1. ordered InSe0.75S0.25 (P-3m1), P-3m1 ordering, 17% unlike pairs: rev-vdW-DF2 enthalpy of formation -0.51 eV per atom